Calculated properties

r2SCAN gives Na2Ni2N [P4/mmm] a theoretical energy gap of 0.0 eV.
r2SCAN+rVV10 predicts that a (101)-oriented surface of NaTl₄In₅Se₁₀ [I4/mcm, No. 140] has a surface energy σ of 0.4 J/m^2.